Calculated properties

At the r2SCAN level, rhombohedral La4SeS2 (R-3m) (face: (1 0 7)) shows a γ_(107) for the most stable termination of 0.63 J m-2 and a WF of the (107) termination with the lowest surface energy of 2.45 eV.